{"formula": "single Mo adatom on the Ag(100) surface", "xc": "r2SCAN+rVV10", "distance to the nearest Ag atom (at its lowest site) [Å]": 2.84, "height above the clean surface's outermost atom (at its lowest site) [Å]": 1.92, "Bader charge (at its lowest site) [e]": 0.39, "magnitude of its Hirshfeld spin moment (at its lowest site) [μB]": 4.47}